| compound | symmetry | functional | remark | result | observed |
|---|---|---|---|---|---|
| ordered Ga0.5Al1.5O3 | R-3, no. 148 | r2SCAN | - | thermal-expansion term (dE_g/dT)_TE at 300 K -0.23 meV/K; band gap shift due to zero-point lattice expansion -116 meV; ΔE_g(300 K) from thermal expansion (incl. zero-point) -148 meV | - |
| MnP4 | Cc | r2SCAN | - | electron-phonon contribution to the band gap temperature coefficient at 300 K (fixed lattice) -0.31 meV/K; electron-phonon zero-point renormalization of the band gap (fixed lattice) -99 meV; constant-volume vibrational band-gap renormalisation at 300 K -148 meV | - |
| Ba3(BO3)As | P6_3/mmc, no. 194 | r2SCAN | - | thermal-expansion term (dE_g/dT)_TE at 300 K 0.14 meV/K; band gap shift due to zero-point lattice expansion 10 meV; ΔE_g(300 K) from thermal expansion (incl. zero-point) 48 meV | - |
| alpha-AgGaO2 | R-3m, no. 166 | r2SCAN | - | thermal-expansion term (dE_g/dT)_TE at 300 K -0.07 meV/K; band gap shift due to zero-point lattice expansion -27 meV; ΔE_g(300 K) from thermal expansion (incl. zero-point) -37 meV | - |
| Mg3V2O8 | Cmce, no. 64 | r2SCAN | - | electron-phonon contribution to the band gap temperature coefficient at 300 K (fixed lattice) -0.72 meV/K; electron-phonon zero-point renormalization of the band gap (fixed lattice) -821 meV; constant-volume vibrational band-gap renormalisation at 300 K -919 meV | - |
| ordered W0.25Mo0.75Se2 | P-6m2, no. 187 | r2SCAN | - | electron-phonon contribution to the band gap temperature coefficient at 300 K (fixed lattice) -0.18 meV/K; electron-phonon zero-point renormalization of the band gap (fixed lattice) -30 meV; constant-volume vibrational band-gap renormalisation at 300 K -66 meV | - |
| tetragonal BaWO4 | - | r2SCAN | - | thermal-expansion term (dE_g/dT)_TE at 300 K 0.00 meV/K; band gap shift due to zero-point lattice expansion 0.00 meV; ΔE_g(300 K) from thermal expansion (incl. zero-point) 1 meV | - |
| PbTi2O6 | C2/m, no. 12 | r2SCAN | - | electron-phonon contribution to the band gap temperature coefficient at 300 K (fixed lattice) -0.24 meV/K; electron-phonon zero-point renormalization of the band gap (fixed lattice) -297 meV; constant-volume vibrational band-gap renormalisation at 300 K -329 meV | - |
| ordered Mg0.5Zn0.5O | Pmc2_1, no. 26 | r2SCAN | - | thermal-expansion term (dE_g/dT)_TE at 300 K -0.05 meV/K; band gap shift due to zero-point lattice expansion -28 meV; ΔE_g(300 K) from thermal expansion (incl. zero-point) -34 meV | - |
| tetragonal NbO(PO4) | - | r2SCAN | - | electron-phonon contribution to the band gap temperature coefficient at 300 K (fixed lattice) -0.68 meV/K; electron-phonon zero-point renormalization of the band gap (fixed lattice) -662 meV; constant-volume vibrational band-gap renormalisation at 300 K -773 meV | - |
| RuTe2 | Pa-3, no. 205 | r2SCAN | - | electron-phonon contribution to the band gap temperature coefficient at 300 K (fixed lattice) -0.35 meV/K; electron-phonon zero-point renormalization of the band gap (fixed lattice) -57 meV; constant-volume vibrational band-gap renormalisation at 300 K -127 meV | - |
| Tm2MgSe4 spinel | - | r2SCAN | 4f levels left out | rate of change of band-gap energy with temperature at 300 K -0.24 meV/K; ΔE_g(ZPR) -91 meV; band gap renormalization at 300 K -135 meV; change in band gap from 0 to 300 K -44 meV; Tr(ε_∞)/3 5.60 | - |
| ordered Cd0.25Zn0.75Se | P-43m, no. 215 | r2SCAN | - | thermal-expansion term (dE_g/dT)_TE at 300 K -0.07 meV/K; band gap shift due to zero-point lattice expansion -14 meV; ΔE_g(300 K) from thermal expansion (incl. zero-point) -26 meV | - |
| Hg3BeS4 | I-42m | r2SCAN | - | electron-phonon contribution to the band gap temperature coefficient at 300 K (fixed lattice) 0.15 meV/K; electron-phonon zero-point renormalization of the band gap (fixed lattice) -66 meV; constant-volume vibrational band-gap renormalisation at 300 K -3 meV | - |
| Zr3O3N2 | Cmcm, no. 63 | r2SCAN | - | electron-phonon contribution to the band gap temperature coefficient at 300 K (fixed lattice) -0.31 meV/K; electron-phonon zero-point renormalization of the band gap (fixed lattice) -374 meV; constant-volume vibrational band-gap renormalisation at 300 K -415 meV | - |
| tetragonal SrMoO4 | - | r2SCAN | - | electron-phonon contribution to the band gap temperature coefficient at 300 K (fixed lattice) -1.13 meV/K; electron-phonon zero-point renormalization of the band gap (fixed lattice) -637 meV; constant-volume vibrational band-gap renormalisation at 300 K -836 meV | - |
| Ag2HgGeTeS3 | Cm | r2SCAN | - | electron-phonon contribution to the band gap temperature coefficient at 300 K (fixed lattice) -0.07 meV/K; electron-phonon zero-point renormalization of the band gap (fixed lattice) -52 meV; constant-volume vibrational band-gap renormalisation at 300 K -53 meV | - |
| ordered Ge0.125Si0.875 | P-43m, no. 215 | r2SCAN | - | rate of change of band-gap energy with temperature at 300 K -0.20 meV/K; ΔE_g(ZPR) -47 meV; band gap renormalization at 300 K -85 meV; change in band gap from 0 to 300 K -38 meV; Tr(ε_∞)/3 12.00 | - |
| Li2In2SiS6 | Cc | r2SCAN | - | thermal-expansion term (dE_g/dT)_TE at 300 K 0.02 meV/K; band gap shift due to zero-point lattice expansion 2 meV; ΔE_g(300 K) from thermal expansion (incl. zero-point) 9 meV | - |
| chalcopyrite CuAlTe2 | - | r2SCAN | - | electron-phonon contribution to the band gap temperature coefficient at 300 K (fixed lattice) -0.34 meV/K; electron-phonon zero-point renormalization of the band gap (fixed lattice) -42 meV; constant-volume vibrational band-gap renormalisation at 300 K -119 meV | - |
| Cu2SiS3 | Cmc2_1, no. 36 | r2SCAN | - | thermal-expansion term (dE_g/dT)_TE at 300 K -0.04 meV/K; band gap shift due to zero-point lattice expansion -9 meV; ΔE_g(300 K) from thermal expansion (incl. zero-point) -16 meV | - |
| β-SrCN2 | - | r2SCAN | - | rate of change of band-gap energy with temperature at 300 K -1.06 meV/K; ΔE_g(ZPR) -418 meV; band gap renormalization at 300 K -617 meV; change in band gap from 0 to 300 K -199 meV; Tr(ε_∞)/3 3.00 | - |
| chalcopyrite ZnSnAs2 | I-42d | r2SCAN | - | rate of change of band-gap energy with temperature at 300 K -0.27 meV/K; ΔE_g(ZPR) -40 meV; band gap renormalization at 300 K -96 meV; change in band gap from 0 to 300 K -56 meV; Tr(ε_∞)/3 13.70 | electronic permittivity 13 (in the basal plane) |
| zircon-type HfSiO4 | - | r2SCAN | - | electron-phonon contribution to the band gap temperature coefficient at 300 K (fixed lattice) -0.58 meV/K; electron-phonon zero-point renormalization of the band gap (fixed lattice) -600 meV; constant-volume vibrational band-gap renormalisation at 300 K -684 meV | - |